- CH4 adsorbed on Ru(10-11): rev-vdW-DF2 longest C-H bond length within the adsorbate 1.12 Å
- MoO(CH$_{3}$)F$_{3}$ on the (110) surface of molybdenum: rev-vdW-DF2 (remark: some starts fell apart, so it may be short-lived) longest C-H bond length within the adsorbate 1.16 Å, longest Mo-F bond length within the adsorbate 2.15 Å, Mo-O bond length within the adsorbate 2.12 Å
- CH$_{4}$ on β-Mo$_{2}$N(001) with both Mo and N atoms in the terminating layer: rev-vdW-DF2 longest C-H bond length within the adsorbate 1.11 Å